Computed values

Formula  Space group  System  Theory  Remark  Result
Li2GeSO2  Cc  -  DFT-PBEsol  -  m_e* 0.40 mₑ
Pb4Se3Te  Cmmm  S substituting for Te, 1 in 4  DFT-HSE06  -  theoretical largest energy gap near the Fermi level 0.728 eV; theoretical electronic gap between occupied and empty levels 0.728 eV
Sc3Ru2IrAl3  P-62m  (10-10) surface, 11.7 Å film  rev-vdW-DF2  -  mean density of states in a window of roughly ±0.2 eV centred on E_F 0.454 states/eV per atom
tetragonal BaIr₂BAs  I4mm, #107  -  DFT-PBEsol  -  lowest optical phonon frequency at Γ (imaginary shown as negative) 83.37 cm^-1
monoclinic Ga₆PAs₅(0 1 0) slab  Cm, #8  film thickness 6.0 Å  PET-OMat-S+D3(BJ) (machine-learned potential)  -  specific surface energy 0.8 J/m²
monoclinic In₂Ga₄PAs₅  Cm, #8  neutral V(In) defect (next to 2 As and 2 P), pure-element reservoirs, 36-atom supercell  r2SCAN+D3(BJ)-ATM  -  E_f 4.1 eV
rhombohedral CaLa₂YIn₈  R3m, #160  -  DFT-r2SCAN  -  density ρ 6.872 g cm⁻³; mean distance to the closest neighbouring atom 3.203 Å; a 6.098 Å; c 29.83 Å; average distance between Y and its 16 nearest neighbours 3.604 Å; average distance between La and its 16 nearest neighbours 3.614 Å
tetragonal NaNdTiO₄  P4/nmm, #129  -  B3PW91  doubtful  theoretical largest energy gap near the Fermi level 4.123 eV
orthorhombic Mg₄YAg(0 0 1) slab  Pmma, #51  film thickness 7.6 Å  DFT (LDA)  -  theoretical energy band gap 0.0 eV
tetragonal Ta₄CoSi  P4/mcc, #124  neutral V(Ta) defect, 24-atom host supercell  DFT-HSE06  -  mean density of states in a window of roughly ±0.4 eV centred on E_F 0.520 states/eV per atom
hexagonal Mg₄IrPtAl₂(11-20) slab  P-6m2, #187  film thickness 10.8 Å  DFT-PBEsol  -  mean density of states in a window of roughly ±0.2 eV centred on E_F 0.550 states/eV per atom
monoclinic TaMo₃Se₄Te₄  Cm, #8  neutral Te(Mo) defect (site 3 of 3), 24-atom host supercell  DFT-HSE06  -  mean density of states in a window of roughly ±0.4 eV centred on E_F 0.160 states/eV per atom